Simulation summary

α-cristobalite SiO2(101) with 2.4 OSiMe3 and 2.4 OH per nm², band of the antisymmetric Si-C stretch of CH3 bonded to Si (mixed with the rock of CH3 bonded to Si; one mode per cell) at the reacting site after the step O-H* + SiMe3(NMe2) → O-SiMe3* + HNMe2, 1.6 nm² cell
functional: rev-vdW-DF2
remark: such values missed their lab check in r2SCAN+rVV10; one of several forms of this termination; the product may have lower forms
wave number (harmonic): 685 1/cm